Formula, Space group, Case, Method, Remark, Result
Zr₂TaSe₆, P-1, "point defect Sb_Se (next to 2 Ta and 1 Zr), 1 in 24", rev-vdW-DF2, -, density of electronic states g(E) within roughly 0.4 eV on either side of the Fermi level 0.329 states/eV per atom
PtPd₄Bi, C2/m, "(010) surface, 8.5 Å film", HSE, doubtful: it includes the strain energy of another functional's geometry, surface energy per unit area 1.34 J/m^2